DFT results

Calculations on InSe$_3$Sn$_2$ (space group Immm) with r2SCAN+rVV10 yield an imaginary part of the dielectric constant due to interband transitions at 3 eV of 19 and an imaginary part of the dielectric constant due to interband transitions at 5 eV of 5.0.

With r²SCAN, we obtain for Ir$_8$SrY$_3$ (space group R3m) an imaginary part of the dielectric constant due to interband transitions at 0.5 eV of 70, an imaginary part of the dielectric constant due to interband transitions at 0.75 eV of 67, an imaginary part of the dielectric constant due to interband transitions at 1 eV of 58, an imaginary part of the dielectric constant due to interband transitions at 1.25 eV of 56, an imaginary part of the dielectric constant due to interband transitions at 1.5 eV of 53 and an imaginary part of the dielectric constant due to interband transitions at 2 eV of 33.

Calculations on HoIrSn (space group P-62m) with r²SCAN yield an imaginary part of the dielectric constant due to interband transitions at 3 eV of 17 and an imaginary part of the dielectric constant due to interband transitions at 5 eV of 10.

Calculations on Ga$_3$HfY (space group Cmcm) with r²SCAN yield an imaginary part of the dielectric constant due to interband transitions at 3 eV of 13 and an imaginary part of the dielectric constant due to interband transitions at 5 eV of 11.

Calculations on antiperovskite CTlY$_3$ with r²SCAN yield an imaginary part of the dielectric constant due to interband transitions at 3 eV of 16 and an imaginary part of the dielectric constant due to interband transitions at 5 eV of 7.4.

Calculations on Eu3Ni4Ga4 (space group I-43m) with r²SCAN yield an imaginary part of the dielectric constant due to interband transitions at 0.5 eV of 109, an imaginary part of the dielectric constant due to interband transitions at 0.75 eV of 65, an imaginary part of the dielectric constant due to interband transitions at 1 eV of 33, an imaginary part of the dielectric constant due to interband transitions at 1.25 eV of 15, an imaginary part of the dielectric constant due to interband transitions at 1.5 eV of 15 and an imaginary part of the dielectric constant due to interband transitions at 2 eV of 15.

With r²SCAN, we obtain for Ba$_2$InMg$_4$Sn$_3$ (space group P$\bar{4}$m2) an imaginary part of the dielectric constant due to interband transitions at 3 eV of 18 and an imaginary part of the dielectric constant due to interband transitions at 5 eV of 4.3.

Calculations on AlGa$_6$Pd (space group C2/m) with r²SCAN yield an imaginary part of the dielectric constant due to interband transitions at 0.5 eV of 113, an imaginary part of the dielectric constant due to interband transitions at 0.75 eV of 63, an imaginary part of the dielectric constant due to interband transitions at 1 eV of 52, an imaginary part of the dielectric constant due to interband transitions at 1.25 eV of 42, an imaginary part of the dielectric constant due to interband transitions at 1.5 eV of 41 and an imaginary part of the dielectric constant due to interband transitions at 2 eV of 36.

With r²SCAN, we obtain for As$_2$Hf (space group I4/mcm) an imaginary part of the dielectric constant due to interband transitions at 0.5 eV of 0.02, an imaginary part of the dielectric constant due to interband transitions at 0.75 eV of 2.5, an imaginary part of the dielectric constant due to interband transitions at 1 eV of 12, an imaginary part of the dielectric constant due to interband transitions at 1.25 eV of 13, an imaginary part of the dielectric constant due to interband transitions at 1.5 eV of 11 and an imaginary part of the dielectric constant due to interband transitions at 2 eV of 14.

With r²SCAN, we obtain for NiPdGe2 (space group Pmn21) an imaginary part of the dielectric constant due to interband transitions at 3 eV of 15 and an imaginary part of the dielectric constant due to interband transitions at 5 eV of 9.5.

With r²SCAN, we obtain for Ni$_8$PdS$_8$ (space group Fm$\bar{3}$m) an imaginary part of the dielectric constant due to interband transitions at 3 eV of 4.2 and an imaginary part of the dielectric constant due to interband transitions at 5 eV of 5.2.

Calculations on SrLaY2Se4 (space group P2/m) with r2SCAN+rVV10 yield an imaginary part of the dielectric constant due to interband transitions at 3 eV of 0.84 and an imaginary part of the dielectric constant due to interband transitions at 5 eV of 6.4.

With r2SCAN+rVV10, we obtain for Se$_2$V (space group C2/m) an imaginary part of the dielectric constant due to interband transitions at 0.5 eV of 12, an imaginary part of the dielectric constant due to interband transitions at 0.75 eV of 9.3, an imaginary part of the dielectric constant due to interband transitions at 1 eV of 14, an imaginary part of the dielectric constant due to interband transitions at 1.25 eV of 17, an imaginary part of the dielectric constant due to interband transitions at 1.5 eV of 20 and an imaginary part of the dielectric constant due to interband transitions at 2 eV of 12.

Calculations on LaAgAl3 (space group I4mm) with r²SCAN yield an imaginary part of the dielectric constant due to interband transitions at 0.5 eV of 22, an imaginary part of the dielectric constant due to interband transitions at 0.75 eV of 52, an imaginary part of the dielectric constant due to interband transitions at 1 eV of 36, an imaginary part of the dielectric constant due to interband transitions at 1.25 eV of 33, an imaginary part of the dielectric constant due to interband transitions at 1.5 eV of 27 and an imaginary part of the dielectric constant due to interband transitions at 2 eV of 25.

Calculations on Ba2YHfO6 (space group Fm-3m) with r²SCAN yield an imaginary part of the dielectric constant due to interband transitions at 0.5 eV of 1.9, an imaginary part of the dielectric constant due to interband transitions at 0.75 eV of 0.63, an imaginary part of the dielectric constant due to interband transitions at 1 eV of 0.21, an imaginary part of the dielectric constant due to interband transitions at 1.25 eV of 0.45, an imaginary part of the dielectric constant due to interband transitions at 1.5 eV of 0.46 and an imaginary part of the dielectric constant due to interband transitions at 2 eV of 0.11.

Calculations on La2Pt4GaAl (space group P-3m1) with r²SCAN yield an imaginary part of the dielectric constant due to interband transitions at 0.5 eV of 72, an imaginary part of the dielectric constant due to interband transitions at 0.75 eV of 50, an imaginary part of the dielectric constant due to interband transitions at 1 eV of 32, an imaginary part of the dielectric constant due to interband transitions at 1.25 eV of 25, an imaginary part of the dielectric constant due to interband transitions at 1.5 eV of 15 and an imaginary part of the dielectric constant due to interband transitions at 2 eV of 9.3.